Computed values

With GGA-PBE, we obtain for delafossite PdCoO2 (R-3m) an electronic DOS in a window of about ±0.4 eV centered on the Fermi energy of 0.278 states/eV per atom.

With GGA-PBEsol, we obtain for a Ga(Si) center (site 5 of 7) in Ge3Si7 (Cm) (1-in-21 replacement) (remark: doubtful) a ΔE_sub of 0.37 eV.

With r2SCAN+rVV10, we obtain for a two-dimensional crystal of MoSe2 (P2_1/m) (1 monolayer) (remark: doubtful: the k-mesh, or the interpolation on it, may be too coarse) an electron work function of 5.32 eV. When MoSe2 (phase not stated) is measured, the work function is 4.3 eV (n-type, exfoliated monolayer on graphene/SiC, Kelvin probe microscopy).

With GGA-PBEsol, we obtain for a V(Al)^× center (next to 3 As and 1 P) in Ga2Al2P3As (R3m) (32-atom host supercell) (remark: doubtful) a M_tot per cell of 0.248 μ_B and a largest single-site spin moment (m_max) of 0.062 μ_B.